formula  symmetry  theory  cell length a [Å]  lattice parameter b [Å]  lattice constant c [Å]  calculated density [g/cc]  mean NN distance [Å]  average distance between Se and its 2 nearest neighbours [Å]
Ga5N3Se3  Pmm2  r²SCAN  3.449  10.69  4.864  5.814  2.091  2.379